We ran GGA-PBEsol on InBP2 (R3m) (biaxially strained by -1.2% in the (0001) plane) and found that its a-axis lattice constant is 3.585 Å, its c-axis length is 18.92 Å, its ρ is 4.436 g/cc, its nearest-neighbor distance averaged over all atoms is 2.112 Å, its min. P–1NN distance is 1.934 Å and its largest P–ligand distance in the first coordination shell is 2.152 Å.